Computed values

| compound | symmetry | system | functional | remark | result |
|---|---|---|---|---|---|
| hafnium silicate | I41/amd | carbon dopant on an oxygen site, μ_i = μ_i(pure element) for every species | hybrid DFT (HSE06) | not checked against measurements | formation energy with the Fermi level at midgap 8.95 eV; defect charge state q (E_F at midgap) -1 e; E_f(q = +4, E_F = E_VBM) -2.22 eV; E_f(q = 0, E_F = E_VBM) 8.98 eV; E_f(q = -1, E_F = E_VBM) 12.56 eV; E_f(q = -2, E_F = E_VBM) 17.26 eV |
| 2H-MoS2 | P63/mmc | Er on Mo's site, with the pure elements as reservoirs | rev-vdW-DF2 with HSE06 band edges | the guest's 4f shell is frozen; not checked against measurements | formation energy with the Fermi level at midgap 0.26 eV; defect charge state q (E_F at midgap) -1 e |
| orthorhombic tantalum(V) nitride | - | oxygen dopant on a nitrogen site, 8f site, CN = 3 (Ta), mean bond length 2.01 Å, with elemental-phase reservoirs | r²SCAN with HSE06 band edges | not checked against measurements | formation energy with the Fermi level at midgap -3.51 eV; defect charge state q (E_F at midgap) 1 e |
| magnesium oxide | Fm-3m | lanthanum dopant on a magnesium site, μ_i = μ_i(pure element) for every species | r²SCAN with HSE06 band edges | not checked against measurements | formation energy with the Fermi level at midgap 2.20 eV; defect charge state q (E_F at midgap) 1 e |
| BN | F-43m | Mo on B's site, with the pure elements as reservoirs | rev-vdW-DF2 with HSE06 band edges | not converged with the cell's size; not checked against measurements | formation energy with the Fermi level at midgap 10.80 eV; defect charge state q (E_F at midgap) 1 e |
| monoclinic zirconia | - | gallium dopant on a zirconium site, μ_i = μ_i(pure element) for every species | r²SCAN with HSE06 band edges | not checked against measurements | formation energy with the Fermi level at midgap 6.41 eV; defect charge state q (E_F at midgap) -1 e |
| romarchite (tin monoxide) | - | hafnium dopant on a tin site, μ_i = μ_i(pure element) for every species | rev-vdW-DF2 with HSE06 band edges | an unsure finite-size correction; not checked against measurements | formation energy with the Fermi level at midgap -2.08 eV; defect charge state q (E_F at midgap) 1 e |
| YAG (Y3Al5O12) | Ia-3d | Ti on Al's site, on the 16a site with 6 O neighbours at a mean 1.92 Å, with the pure elements as reservoirs | hybrid DFT (HSE06) | a hybrid suits this metal reservoir poorly; not checked against measurements | formation energy with the Fermi level at midgap -0.77 eV; defect charge state q (E_F at midgap) 1 e; E_f(q = +1, E_F = E_VBM) -3.92 eV; E_f(q = 0, E_F = E_VBM) 0.25 eV; E_f(q = -1, E_F = E_VBM) 6.38 eV |
| α-gallium oxide | - | indium dopant on a gallium site, μ_i = μ_i(pure element) for every species | r²SCAN with HSE06 band edges | not checked against measurements | formation energy with the Fermi level at midgap 1.14 eV; defect charge state q (E_F at midgap) 0.00 e |
| monoclinic arsenic triselenide | P21/c | silicon dopant on an arsenic site, 3-fold Se-coordinated 4e site, d_avg = 2.42 Å, each μ fixed at its elemental-phase value | r²SCAN+rVV10 with HSE06 band edges | not checked against measurements | formation energy with the Fermi level at midgap 0.23 eV; defect charge state q (E_F at midgap) 1 e |
| PZT 50/50 | R3m | interstitial molybdenum, μ_i = μ_i(pure element) for every species | r²SCAN with HSE06 band edges | a lower state may be missing; not checked against measurements | formation energy with the Fermi level at midgap 1.88 eV; defect charge state q (E_F at midgap) 4 e |
| indium gallium zinc oxide | R3m | cobalt dopant on a gallium site, μ_i = μ_i(pure element) for every species | rev-vdW-DF2 with HSE06 band edges | not checked against measurements | formation energy with the Fermi level at midgap 2.89 eV; defect charge state q (E_F at midgap) 0.00 e |
| 2H-aluminum nitride | - | antimony dopant on an aluminum site, μ_i = μ_i(pure element) for every species | hybrid DFT (HSE06) | not checked against measurements | formation energy with the Fermi level at midgap 6.52 eV; defect charge state q (E_F at midgap) 2 e; E_f(q = +2, E_F = E_VBM) 0.92 eV; E_f(q = 0, E_F = E_VBM) 7.36 eV; E_f(q = -1, E_F = E_VBM) 12.12 eV; E_f(q = -2, E_F = E_VBM) 16.92 eV |
| tetragonal lead titanate | - | nitrogen dopant on an oxygen site, 2c Wyckoff site, 2 Ti neighbors at an average of 1.97 Å, chemical potentials referenced to the elemental phases (Δμ_i = 0) | r²SCAN with HSE06 band edges | not checked against measurements | formation energy with the Fermi level at midgap 4.10 eV; defect charge state q (E_F at midgap) -1 e |
| bixbyite indium oxide | Ia-3 | zirconium dopant on an indium site, substitutional on Wyckoff site 24d with 6 oxygen atoms around it at a mean 2.19 Å, each species in equilibrium with its pure element | r²SCAN with HSE06 band edges | not checked against measurements | formation energy with the Fermi level at midgap -6.55 eV; defect charge state q (E_F at midgap) 1 e |
| PbZrO3 | Pbam | P on Zr's site, with the pure elements as reservoirs | rev-vdW-DF2 with HSE06 band edges | not checked against measurements | formation energy with the Fermi level at midgap 5.04 eV; defect charge state q (E_F at midgap) 1 e |